{"formula": "Ge₄SSe₃", "sg": "P1̄, No. 2", "case": "Se-site P, alloy with ordered site occupancy, 2i crystallographic site with 3 adjacent germanium atoms, 2.56 Å away on average", "xc": "DD-RSH-CAM", "shortest P–Se bond length, q = +1 [Å]": 2.33, "Δr(P) from the lattice site, q = +1 [Å]": 0.84, "shortest P–Ge bond length, q = -1 [Å]": 2.44, "Δr(P) from the lattice site, q = -1 [Å]": 0.09}